Calculated properties

| crystal | symmetry | system | functional | depth of empty surface states below the conduction band minimum [eV] | isotropic surface stress f (tensile positive) [N/m] |
|---|---|---|---|---|---|
| LiSr2Fe2N3 | #15 | (110) facet, top layer FeN, then Sr | r2SCAN | 0.16 | 0.1 |